We ran PBE+D3(BJ) on a nanosheet of hexagonal TaTe2 in P63mc, #186 (number of layers: 1) and found that its energy of cleavage is 0.7 J/m^2.
When rock-salt ScN in Fm-3m is calculated with PET-MAD-S 1.6 (machine-learned potential), the polycrystalline shear modulus in the Voigt-Reuss-Hill approximation is 171.0 GPa, the VRH-averaged elastic modulus E is 400.3 GPa, the c11 is 423.4 GPa, the c12 is 91.72 GPa, the c44 is 174.6 GPa and the ν_VRH is 0.170.